Calculated properties

1. Al₂In₂NSb₃ (space group Pmm2): PET-OMat-S (machine-learned potential) bulk modulus 54 GPa